Computed values

Within DFT-LDA, a (110) thin film of PdNi₄ (about 8 Å thick ({210} on the underlying cubic axes), with Co for the outermost Ni) is found to have a total magnetic moment per atom of 0.85 μ_B/atom. A 2D sheet of manganese disulfide [P3̄m1, trigonal] (2 layers) was studied in LDA (VWN), where its total magnetic moment per atom equals 0.96 μ_B/atom. CeCo₂Ge₂ [I4/mmm, tetragonal] was studied in HSE06 hybrid DFT, where its total magnetic moment per atom equals 0.16 μ_B/atom. RhCo₄Pt₃ [C2/m, monoclinic] was studied in r2SCAN meta-GGA, where its total magnetic moment per atom equals 1.21 μ_B/atom. Within HSE06 hybrid DFT, the (100) surface of Rb2CrCl4 [I4/mmm] (7.4 Å film) is found to have a total magnetic moment per atom of 0.57 μ_B/atom. Within r2SCAN meta-GGA, Mn₃Al₂B₂ (1 0 0) [Cmmm, orthorhombic] (7.1 Å film) is found to have a total magnetic moment per atom of 1.31 μ_B/atom. Within rev-vdW-DF2, a 2D sheet of FePbO₃ [R3̄, rhombohedral] (1 layer) is found to have a total magnetic moment per atom of 0.40 μ_B/atom. MnGa2O4 [C2/m] was studied in DFT-LDA (remark: not the ground state), where its total magnetic moment per atom equals 0.71 μ_B/atom. The (110) surface of Rh2NiAl [Fm-3m] (4.2 Å film) was studied in DFT-LDA, where its total magnetic moment per atom equals 0.38 μ_B/atom. Within HSEsol, a (010) thin film of Mn₂Rh₃Ge (about 13 Å thick (on the ordered crystal's own axes), with Cr for the outermost Mn) is found to have a total magnetic moment per atom of 1.51 μ_B/atom. Mn₃Cr₅Co₄Ge₄ [P4̄3m, cubic] was studied in LDA (VWN) (remark: doubtful), where its total magnetic moment per atom equals 0.45 μ_B/atom. TiMnRuSn (1 1 0) [F4̄3m, cubic] (6.5 Å film) was studied in DFT-LDA, where its total magnetic moment per atom equals 0.56 μ_B/atom. Within rVV10, a 2D sheet of CuS₂C₂O₆F₆ [P1̄, triclinic] (2 layers) is found to have a total magnetic moment per atom of 0.06 μ_B/atom. Rb₂RuCl₅Br (1 0 0) [I4mm, tetragonal] (3.5 Å film) was studied in r2SCAN meta-GGA, where its total magnetic moment per atom equals 0.22 μ_B/atom. TiMn₂Pt₃ (0 1 0) [Cmmm, orthorhombic] (17.7 Å film) was studied in r2SCAN meta-GGA (remark: not the ground state; doubtful), where its total magnetic moment per atom equals 1.33 μ_B/atom. Within r2SCAN meta-GGA, Co₂TiSnO₆ [R3, rhombohedral] is found to have a total magnetic moment per atom of 0.60 μ_B/atom. ZrFe₄SiGe [Cmmm, orthorhombic] was studied in rMS-RPBEl, where its total magnetic moment per atom equals 0.59 μ_B/atom. A (101̄0) thin film of Ca₂Cu₃ (about 11 Å thick, with Eu for the outermost Ca) was studied in HISS, where its total magnetic moment per atom equals 0.99 μ_B/atom. Within DFT (PBEsol), Rh3Co2Ru2Ti [Pmm2] is found to have a total magnetic moment per atom of 0.41 μ_B/atom. MnRhCoZn [F4̄3m, cubic] was studied in GAM, where its total magnetic moment per atom equals 1.31 μ_B/atom. Within r2SCAN meta-GGA, YbFe₂Ge₂ (1 0 0) [I4/mmm, tetragonal] (7.7 Å film) (remark: 4f moments left out) is found to have a total magnetic moment per atom of 0.79 μ_B/atom. Co₂PdPt [P1̄, triclinic] was studied in BEEF-vdW, where its total magnetic moment per atom equals 1.11 μ_B/atom. Within MS0, the (110) surface of Co4Ni [I4/m] (11.6 Å film) is found to have a total magnetic moment per atom of 1.62 μ_B/atom. Within HSE06+D3(BJ), a sheet of PtV2Te6 [C2/m] (2 layers) is found to have a total magnetic moment per atom of 0.35 μ_B/atom.